fluorinated monoclinic HfO2(-111) with 18.3 × 10¹⁴ F atoms/cm², recoil ejection of F from the surface, single recoil event of 8.674 eV, F knocked outward at 0° to the surface normal, starting 0.78 Å below the highest atom, 2 F-Hf bonds to the substrate, 1.31 nm² supercell at 0 K by r²SCAN molecular dynamics -> magnetization integrated over the atomic spheres of the F at 5.89 fs 0.00 μB, magnetization integrated over the atomic spheres of the F at 12.54 fs 0.00 μB, magnetization integrated over the atomic spheres of the F at 19.02 fs 0.00 μB, magnetization integrated over the atomic spheres of the F at 28.17 fs 0.00 μB, magnetization integrated over the atomic spheres of the F at 38.96 fs 0.36 μB, magnetization integrated over the atomic spheres of the F at 51.13 fs 0.44 μB
a 3-layer stack of WSe2 in AbA BcB CbC stacking, sites lettered from the bottom, anions in capitals by r²SCAN+rVV10 -> lattice constant set equal to that of the freestanding monolayer 3.303 Å
amorphous 3:1:2 indium-gallium-zinc oxide, O atom (bonded to 1 In, 1 Ga and 2 Zn; 3.65 Å from the defect) at an O vacancy (charge +2; the missing O was bonded to 1 In, 2 Ga and 1 Zn; nearest metals Zn at 2.0 Å, In at 2.1 Å, Ga at 2.2 Å, Ga at 2.3 Å and In at 3.7 Å) by r2SCAN (remark: such values missed their lab check; a learned potential made the glass; includes a lasting rearrangement of the glass) -> ¹⁷O quadrupole coupling C_Q (eQV_zz/h) -3.23 MHz, electric field gradient asymmetry parameter 0.50
bare Mo(110), surface Mo atom (bonded to 10 Mo, and to W of the adsorbate; level with the adsorbate-free surface's top heavy atom) beside the adsorbed product of the step WF5* → WF4* + F* (earlier: WF6 dissociates at its bond to F), coverage 0.89 per nm² by r²SCAN on r²SCAN+rVV10 geometries (remark: the product may have lower forms) -> Bader atomic charge q(Mo) in the electronic ground state 0.05 e, final-state partial charge on Mo from Bader analysis, including the charge of the core hole -0.44 e
free-standing rs-GaN(100) (bulk space group Fm-3m, thickness of 5 cation layers), bare surfaces by r²SCAN+rVV10 (remark: not checked against measurements) -> surface energy γ (mean of both faces) 1.40 J m-2, relative energy (bulk P63mc wurtzite taken as zero) 1178.4 meV per cation, energy of the crystal that it was cut from relative to the bulk wurtzite (P63mc) phase 867.8 meV per cation, magnitude of the vacuum-level offset between the two faces 0.01 eV
RuAl(110) + 8.0 O/nm² (adsorbed on the bare surface), cell area 1.00 nm² by r²SCAN+rVV10 (remark: a rebuilt layer, which a real surface needn't reach; from a provisional projection; r2SCAN+rVV10's magnetism here may be an artefact) -> mean O-Al ICOHP (added O bonded to 2 Al and 1 Ru) -6.76 eV, mean O-Al bond order ICOBI (added O bonded to 2 Al and 1 Ru) 0.65, mean O-Ru ICOHP (added O bonded to 2 Al and 1 Ru) -1.92 eV, mean O-Ru bond order ICOBI (added O bonded to 2 Al and 1 Ru) 0.30
α-quartz SiO2 (P3221), carbon-arsenic pair (C_O–As_Si), net charge -1 e by r2SCAN (remark: such values missed their lab check) -> O 1s EB(defective) − EB(pristine) in the initial-state picture for an atom 2.0 Å from the defect centre -0.95 eV, initial-state O 1s core-level binding-energy shift relative to the perfect crystal (single atom 2.2 Å from the defect center, lower value of the 2 inequivalent sites at that distance) -1.86 eV, O 1s BE shift vs. defect-free bulk in the initial-state approximation (single atom 2.2 Å from the defect centre, higher-valued of 2 environments at this distance) -1.70 eV, O 1s EB(defective) − EB(pristine) in the initial-state picture for an atom 3.1 Å from the defect centre -0.91 eV, O 1s EB(defective) − EB(pristine) in the initial-state picture for an atom 3.4 Å from the defect centre -1.22 eV, O 1s EB(defective) − EB(pristine) in the initial-state picture for an atom 3.5 Å from the defect centre -1.32 eV
the gas-phase dissociative ionization e⁻ + InFI2 → InFI + I⁺ + 2 e⁻ by CCSD(T)//ωB97X-D3(BJ) (remark: not checked against measurements) -> 0 K thermochemical threshold energy 12.80 eV
single gas-phase pair of neutral O and Mg atoms, lowest state found, classical two-body scattering using the repulsive portion of V(R), COM collision energy by scalar-relativistic MP2 (remark: not checked against measurements; less sure, as one determinant describes the pair poorly) -> MTCS at 100 eV 1.86 Å², MTCS at 300 eV 0.926 Å², MTCS at 1000 eV 0.402 Å², MTCS at 3000 eV 0.152 Å²
H interstitial in amorphous In-Ga-Zn-O (In:Ga:Zn = 1:1:4), number of atoms: 156, sample index: 2, Fermi level: CBM, reference: ½H2 by HISS (remark: a learned potential made the glass; the activation energy is too high, to judge by measurements) -> ΔEf(min) + ΔEm(long-range) for charge state +1 0.47 eV
tetragonal (P42/nmc) ZrO2 with Sm on 6.25% of the cation sites and compensating vacancies on 1.56% of the O sites, stress-free, one quasi-random Zr30Sm2O63 cell by r²SCAN+rVV10 (remark: not checked against measurements) -> mean optical dielectric constant 5.06
0.5 point of the 1/3[1-100] slip path on (0001) in random hcp Ru0.833Ir0.167, without solute segregation by r2SCAN (remark: not checked against measurements) -> generalised stacking-fault energy (GSFE) 968 mJ/m²
gas-phase dissociative ionization e⁻ + WO2(OH)(OtBu) → WO2(OtBu) + OH⁺ + 2 e⁻ by B2GP-PLYP-D3(BJ)//ωB97X-D3(BJ) (remark: not checked against measurements) -> 0 K thermochemical threshold energy 18.09 eV
zinc blende AlN with Zn on 8.33% of the cation sites and Zr on 8.33% of the cation sites, stress-free, one quasi-random Al40Zn4Zr4N48 cell by r²SCAN+rVV10 -> average AIM (Bader) charge of Al 2.49 e, average AIM (Bader) charge of Zr 2.26 e, average AIM (Bader) charge of Zn 1.06 e, average AIM (Bader) charge of N -2.35 e
a-Si3N4 with an areal density of 4.3 per nm² for NH2 and 4.3 per nm² for NH, (dimethylamino)dimethyl(octyl)silane adsorbed, supercell area 2.33 nm², p_gas = 10 Pa by transition-state theory on optB88-vdW//r²SCAN+rVV10 (remark: not checked against measurements; one patch of a glass that a learned potential made; the slab has a lower form) -> log10 of the equilibrium fractional coverage by the intact molecule at 250 °C, ignoring reactions -4.1
atomic F adsorbed on diamond(100)-(2×1), with one H on each dimer atom, coverage 0.99 per nm², reacted: HF (with H from the surface, unbound) by r²SCAN+rVV10 -> adsorption energy contribution from nonlocal vdW correlation -0.05 eV